{"formula": "tetragonal Pb5Se2Te3(100) slab", "sg": "I4/mmm", "case": "6.7 Å thick film", "xc": "r²SCAN", "mean distance to the nearest neighbour [Å]": 3.004, "distance between the film's outermost nuclei [Å]": 4.575, "shortest distance between two atoms [Å]": 2.793}
{"formula": "CuIn", "case": "(10-10) film, about 11 Å thick, with Sn for the outermost In", "xc": "PBEsol", "mean distance to the nearest neighbour [Å]": 2.596, "height between the outermost atoms [Å]": 9.339, "distance from a replaced site to the nearest atom of the rest of the film [Å]": 2.652}
{"formula": "Ag3CuAl2", "case": "(110) film, about 9 Å thick (on the ordered crystal's own axes), with Pt for the outermost Ag", "xc": "PBEsol", "mean distance to the nearest neighbour [Å]": 2.532, "height between the outermost atoms [Å]": 6.630, "distance from a replaced site to the nearest atom of the rest of the film [Å]": 2.371}
{"formula": "YbAl2Si2", "sg": "P-3m1", "case": "(11-20) surface, 8.3 Å film", "xc": "r²SCAN", "mean distance to the nearest neighbour [Å]": 2.557, "distance between the film's outermost nuclei [Å]": 6.524, "shortest distance between two atoms [Å]": 2.444}
{"formula": "rhombohedral InAl3P2As2(11-20) slab", "sg": "R3m", "case": "10.0 Å thick film", "xc": "HSE06", "mean distance to the nearest neighbour [Å]": 2.390, "distance between the film's outermost nuclei [Å]": 8.772, "shortest distance between two atoms [Å]": 2.307}
{"formula": "CuGaTe2", "case": "(110)-oriented slab, thickness of about 8 Å, with substitution of the outermost Te by Se", "xc": "PBEsol", "mean distance to the nearest neighbour [Å]": 2.461, "height between the outermost atoms [Å]": 6.573, "distance from a replaced site to the nearest atom of the rest of the film [Å]": 2.329}
{"formula": "SrCaRhGa", "case": "(11-20) film, about 11 Å thick (on the ordered crystal's own axes), with Al for the outermost Ga", "xc": "PBEsol", "mean distance to the nearest neighbour [Å]": 2.699, "height between the outermost atoms [Å]": 8.659, "distance from a replaced site to the nearest atom of the rest of the film [Å]": 2.393}
{"formula": "tetragonal Mg4CuO5(110) slab", "sg": "I4/mmm", "case": "8.4 Å thick film", "xc": "r²SCAN", "mean distance to the nearest neighbour [Å]": 2.064, "distance between the film's outermost nuclei [Å]": 6.493, "shortest distance between two atoms [Å]": 2.001}
{"formula": "monoclinic PrRuSi2(010) slab", "sg": "P21/m", "case": "4.1 Å thick film", "xc": "PBEsol", "mean distance to the nearest neighbour [Å]": 2.495, "distance between the film's outermost nuclei [Å]": 2.803, "shortest distance between two atoms [Å]": 2.264}
{"formula": "tetragonal BeCu2Br4(100) slab", "sg": "I-42m", "case": "11.2 Å thick film", "xc": "HSE06", "mean distance to the nearest neighbour [Å]": 2.251, "distance between the film's outermost nuclei [Å]": 11.37, "shortest distance between two atoms [Å]": 2.136}
{"formula": "La8PdSn2", "case": "(001)-oriented slab, film thickness ~13 Å, plane indexed on the ordered lattice, Sc replacing the outermost La atoms", "xc": "PBEsol", "mean distance to the nearest neighbour [Å]": 3.029, "height between the outermost atoms [Å]": 11.14, "distance from a replaced site to the nearest atom of the rest of the film [Å]": 2.523}
{"formula": "La2GeS5", "sg": "Pbam", "case": "(100) surface, 11.6 Å film", "xc": "r²SCAN", "mean distance to the nearest neighbour [Å]": 2.584, "distance between the film's outermost nuclei [Å]": 10.58, "shortest distance between two atoms [Å]": 2.279}